MACE-MPA-0 (machine-learned potential) gives Pb2HfSnO6 (space group I4mm) (remark: without LO-TO splitting) a highest-frequency Γ mode without LO–TO splitting of 738 1/cm.